Simulation summary

Crystal  Space group  Functional  Result
InPtThLi  F-43m, no. 216  the study of doping limits (r2SCAN, against HSE06's band edges)  p-type doping limit relative to the valence band maximum -0.22 eV; EC − EF at the n-type doping limit 0.64 eV
AgHgI2  P-1  the study of doping limits (r2SCAN+rVV10, against HSE06's band edges)  p-type doping limit relative to the valence band maximum 0.50 eV
Bi2CaSe4  R-3m, no. 166  the study of doping limits (r2SCAN+rVV10, against HSE06's band edges)  p-type doping limit relative to the valence band maximum 0.57 eV
aluminum telluride (Al2Te3)  Cc, no. 9  the study of doping limits (r2SCAN+rVV10, against HSE06's band edges)  p-type doping limit relative to the valence band maximum -0.17 eV; EC − EF at the n-type doping limit 0.26 eV; doping limit (lesser of n-type and p-type) -0.17 eV
Sr3TeS2  Immm, no. 71  the study of doping limits (r2SCAN+rVV10, against HSE06's band edges)  p-type doping limit relative to the valence band maximum -0.47 eV; EC − EF at the n-type doping limit -1.27 eV; larger of the n-type and p-type doping limits -0.47 eV
zinc tin nitride (ZnSnN2)  P-4m2, no. 115  the study of doping limits (r2SCAN+rVV10, against HSE06's band edges)  p-type doping limit relative to the valence band maximum 0.83 eV; EC − EF at the n-type doping limit -1.16 eV
KAlSb4  Pnma  the study of doping limits (r2SCAN, against HSE06's band edges)  p-type doping limit relative to the valence band maximum -0.21 eV; EC − EF at the n-type doping limit -0.51 eV
AgCa2O2Cl  R-3m, no. 166  the study of doping limits (r2SCAN, against HSE06's band edges)  p-type doping limit relative to the valence band maximum 0.24 eV; EC − EF at the n-type doping limit 2.09 eV